First-principles data

crystal & symmetry & theory & remark & result \\
\hline
SrPtO3 & Cmcm & N12 & doubtful & orientationally averaged electronic relative permittivity εr,∞ 7.278; long-wavelength index of refraction (isotropic average) 2.698 \\
TaPO5 & P4/nmm & r²SCAN & - & orientationally averaged electronic relative permittivity εr,∞ 3.716; long-wavelength index of refraction (isotropic average) 1.928; signed birefringence (nε − nω) 0.053 \\